Compound & Symmetry & System & Functional & Remark & Result & measured \\
\hline
trigonal GaZn2Cu3 & P-3m1 & - & r²SCAN & - & bulk modulus B_0 134 GPa & - \\
orthorhombic Ti2PdBa6O11 & Immm & gap: HSE06, wavelength: 589, thickness: 500 & an independent-particle absorption spectrum (r2SCAN, shifted to HSE06's gap) & - & calculated optical absorption edge minus bandgap 1.22 eV; n at 589 nm 2.20; optical birefringence at 589 nm 0.118 & - \\
(100)-oriented cubic Ti3ScN4 surface & Pm-3m & - & r²SCAN & - & surface energy γ 1.4 J m-2 & - \\
monoclinic AlMgCaLiS4 & Pc & - & GGA-PBEsol & - & mean atomic volume 19 Å³ per atom & - \\
triclinic CoMnP8 & P-1 & - & r²SCAN & - & bulk modulus B_0 113 GPa & - \\
LiCaAg2 & Fm-3m & - & r²SCAN & - & net spin moment 0.0 μ_B/atom & - \\
trigonal Sn4Ba2Te5Se & P-3m1 & carriers: both & PBEsol, with the gap widened to HSE06's & - & optical dielectric constant ε_∞ with the gap opened to match HSE06 18.0; static dielectric constant ε_0 with a scissor correction to the HSE06 gap 651.1 & - \\
cubic tin monosulfide & P2_13 & - & r2SCAN+rVV10 & - & formation enthalpy -0.5 eV atom⁻¹ & SnS (Pnma): formation enthalpy = -100 kJ/mol (298 K) \\
Ti3MnCo4Sn3Sb & P-43m & double counting: fixed, bands: r2scan, kelvin: 600 & r2SCAN+DMFT at 600 K with a fixed double counting, paramagnetic, with an assumed rate for phonons & with mostly assumed scattering & DMFT resistivity at 600 K 343 μΩ·cm; Seebeck coefficient S at T = 600 K from dynamical mean-field theory 50 μV K⁻¹ & - \\
In5AsP4 & I-4 & (132) surface & r2SCAN+rVV10 & - & surface energy γ 0.8 J m-2 & - \\
orthorhombic GaMg2AgSe4 & Pmn2_1 & - & HSE06+D3 & - & mean atomic volume 25 Å³ per atom & - \\
orthorhombic Mn4CoO5 & Ima2 & temperature: 300 & Boltzmann equation in PET-OMat, on a structure that the potential relaxed and DFT didn't & - & fractional contribution of the wave-like channel to κ_ph at T = 300 K from the BTE using a machine-learning potential (MLP) 6.86 %; relative contribution of four-phonon processes to the scattering of heat-carrying modes at 300 K, from the Boltzmann transport equation with a machine-learned potential 8.2 %; Λ at κ_cum/κ_L = 0.5 (MLP-based phonon BTE, 300 K) 24.4 nm; 300 K lattice thermal conductivity (LTC) along a from the Peierls–Boltzmann equation using a machine-learned potential 4.55 W/m·K; lattice thermal conductivity along the b axis at 300 K from the Boltzmann transport equation with a machine-learning potential 5.88 W/m·K; c-axis lattice thermal conductivity at 300 K from the Boltzmann transport equation with a machine-learned potential 8.31 W/m·K & - \\